Formula; Symmetry; System; Method; Remark; Result
V3Te2; I4/mmm; sheet, 1 layer; r2SCAN+rVV10; -; work function φ 4.00 eV
intermetallic Zn2WCu12; C2/m, no. 12; -; DFT-HSE06; -; "DOS within ~0.4 eV of E_F 0.243 states/eV per atom; spin polarisation near the Fermi level -2.94 %; highest spin moment of any atom 1.418 μB"
intermetallic Mg2Rh2Zn(100) surface; P4/mbm, no. 127; film thickness 12.9 Å; DFT-PBEsol; -; work function φ 3.92 eV
Ba3Pb5O8; I4mm; -; PBEsol+D3; doubtful: it includes the strain energy of another functional's geometry; PbO–BaO mixing energy (P4/nmm endmembers as reference) -26.19 meV/atom
intermetallic Mg3YZn3(0001) surface; P63/m, no. 176; film thickness 11.4 Å; optB86b-vdW; -; work function φ 3.86 eV
intermetallic Ti3Mn5In; Imm2, no. 44; -; BEEF-vdW; doubtful: it includes the strain energy of another functional's geometry; Ti8In–Mn8In mixing energy (I4/mmm endmembers as reference) -148.6 meV/atom
intermetallic IrNi4; -; thin (100)-oriented layer, roughly 8 Å in thickness, corresponding to a {310} face of the cubic parent; DFT-HSE06; -; calculated band-gap energy 0.00 eV
potassium holmium sulfide (KHoS2); R-3m, no. 166; (11-20) face, film thickness 4.0 Å; SOGGA; not the ground state; magnetization M 1.00 μB per atom
intermetallic IrCu2Al3; P4/mmm, no. 123; neutral Al-on-Ir antisite defect, 24-atom supercell, referenced to the pure elements; DFT-r2SCAN; -; defect formation energy 2.53 eV
intermetallic Hf2Co2Zn; -; thin (010)-oriented layer, roughly 10 angstroms thick, using the ordered phase's crystallographic axes; DFT-HSE06; -; work function φ 3.84 eV
Hf2Cu2Ga; P4/mbm; (100) surface, 13.0 Å film; DFT-r2SCAN; -; DOS within ~0.2 eV of E_F 0.571 states/eV per atom
ordered Hg0.5Zn0.5Te(110) surface; I-42d, no. 122; film thickness 6.7 Å; SevenNet-0 (machine-learned potential); -; surface energy per unit area 0.16 J/m^2